rev-vdW-DF2 run on Ir–ring bond cleavage in Ir(cyclo[CCHCHCHCH])(CH2CHCHCH2)* on Ir(111) to give adsorbed Ir(CH2CHCHCH2) and adsorbed cyclo[CCHCHCHCH] (remark: the saddle has no imaginary mode on a rigid slab) finished: stretched Ir-C bond length in the TS geometry (bond breaking) = 3.37 Å, q_Bader(ads) at the TS = -0.31 e, zero-point energy correction to the forward activation energy = -0.02 eV
rev-vdW-DF2 run on reaction Ir(CH3C(O)CHC(CH2)O)* → Ir* + CH3C(O)CHC(CH2)O* on Si-terminated IrSi(011) (axes b < a < c) (remark: the surface itself rearranges; the barrier may be too low, as DFT didn't follow the whole path; DFT didn't follow the whole path) finished: stretched Ir-C bond length in the TS geometry (bond breaking) = 3.05 Å, abs(ν_imag) at the TS, rigid slab = 126 cm^-1, q_Bader(ads) at the TS = -2.35 e, zero-point energy correction to the forward activation energy = -0.01 eV